Simulation summary

Formula  System  Method  Remark  Ionization energy (adiabatic) [eV]
gaseous FeCl(CO)3  name: tricarbonylchloroiron  CCSD(T)//ωB97X-D3(BJ)  not checked against measurements; a large triples correction; a ground state's spin is unsure  7.79
gaseous GeCl2(NMe2)  name: dichloro(dimethylamido)germanium  PBE0-D3(BJ)//ωB97X-D3(BJ)  not checked against measurements; the ion is at best metastable  7.42